orthorhombic Bi₃Eu₂Na₃Sr in Amm2, #38; r2SCAN+rVV10; m*_DOS (electrons): 0.12 mₑ; effective density of states in the conduction band at 300 K: 1.1e+18 cm⁻³; separation between the lowest conduction band and the next one of the same spin: 0.32 eV; effective hole mass: 22 mₑ; hole density-of-states effective mass: 10 mₑ; valence-band effective DOS at 300 K: 8.4e+20 cm⁻³
TiVO4 in P1; r2SCAN+U; m*_DOS (electrons): 3.4 mₑ; effective density of states in the conduction band at 300 K: 1.6e+20 cm⁻³; separation between the lowest conduction band and the next one of the same spin: 0.46 eV; separation between the spin-up and spin-down conduction band minima: 0.48 eV; effective hole mass: 7.7 mₑ; hole density-of-states effective mass: 5.5 mₑ
orthorhombic Cl₄LuNa in Pbcn, #60; r2SCAN+rVV10; m*_DOS (electrons): 3.8 mₑ; effective density of states in the conduction band at 300 K: 1.9e+20 cm⁻³; energy difference between the first and second conduction bands: 0.00 eV; effective hole mass: 9.9 mₑ; hole density-of-states effective mass: 11 mₑ; valence-band effective DOS at 300 K: 8.5e+20 cm⁻³
orthorhombic FeO₄U in Pca2₁, #29; r2SCAN+U; m*_DOS (electrons): 38 mₑ; effective density of states in the conduction band at 300 K: 5.8e+21 cm⁻³; separation between the lowest conduction band and the next one of the same spin: 0.00 eV; effective hole mass: 16 mₑ; hole density-of-states effective mass: 12 mₑ; valence-band effective DOS at 300 K: 9.8e+20 cm⁻³
VSb4O12 in P1; r2SCAN+U; m*_DOS (electrons): 2.3 mₑ; effective density of states in the conduction band at 300 K: 8.8e+19 cm⁻³; separation between the lowest conduction band and the next one of the same spin: 0.15 eV; separation between the spin-up and spin-down conduction band minima: 0.07 eV; effective hole mass: 12 mₑ; hole density-of-states effective mass: 7.7 mₑ
orthorhombic BaNa₂Si₄ in Ima2, #46; DFT (r2SCAN); m*_DOS (electrons): 1.5 mₑ; effective density of states in the conduction band at 300 K: 4.8e+19 cm⁻³; energy difference between the first and second conduction bands: 0.13 eV; effective hole mass: 0.66 mₑ; hole density-of-states effective mass: 0.88 mₑ; valence-band effective DOS at 300 K: 2.1e+19 cm⁻³
hexagonal NbSe₄Ta in P-6m2, #187; r2SCAN+rVV10; m*_DOS (electrons): 3.5 mₑ; effective density of states in the conduction band at 300 K: 1.6e+20 cm⁻³; separation between the lowest conduction band and the next one of the same spin: 0.06 eV; effective hole mass: 1.8 mₑ; hole density-of-states effective mass: 3.5 mₑ; valence-band effective DOS at 300 K: 1.7e+20 cm⁻³
triclinic Ag₂Cl₈PbPu in P-1, #2; r2SCAN+rVV10; m*_DOS (electrons): 12 mₑ; effective density of states in the conduction band at 300 K: 1.1e+21 cm⁻³; separation between the lowest conduction band and the next one of the same spin: 0.22 eV; separation between the spin-up and spin-down conduction band minima: 1.30 eV; effective hole mass: 1.6 mₑ; hole density-of-states effective mass: 4.3 mₑ
monoclinic GaO₁₂Rb₂Si₄Y in C2/c, #15; DFT (r2SCAN); m*_DOS (electrons): 0.54 mₑ; effective density of states in the conduction band at 300 K: 1e+19 cm⁻³; energy difference between the first and second conduction bands: 0.70 eV; effective hole mass: 16 mₑ; hole density-of-states effective mass: 10 mₑ; valence-band effective DOS at 300 K: 8.5e+20 cm⁻³
monoclinic C₁₅H₂₃NO in C2, #5; r2SCAN+rVV10; m*_DOS (electrons): 7.2 mₑ; effective density of states in the conduction band at 300 K: 4.9e+20 cm⁻³; energy difference between the first and second conduction bands: 0.02 eV; effective hole mass: 9.0 mₑ; hole density-of-states effective mass: 7.4 mₑ; valence-band effective DOS at 300 K: 5e+20 cm⁻³
monoclinic AgMnO₂ in C2/m, #12; r2SCAN+U; m*_DOS (electrons): 1.6 mₑ; effective density of states in the conduction band at 300 K: 5.1e+19 cm⁻³; separation between the lowest conduction band and the next one of the same spin: 1.12 eV; effective hole mass: 2.4 mₑ; hole density-of-states effective mass: 4.1 mₑ; valence-band effective DOS at 300 K: 2.1e+20 cm⁻³
triclinic C₁₄H₂₆N₂O₁₀ in P1, #1; r2SCAN+rVV10; m*_DOS (electrons): 15 mₑ; effective density of states in the conduction band at 300 K: 1.5e+21 cm⁻³; energy difference between the first and second conduction bands: 0.16 eV; effective hole mass: 5.2 mₑ; hole density-of-states effective mass: 6.0 mₑ; valence-band effective DOS at 300 K: 3.7e+20 cm⁻³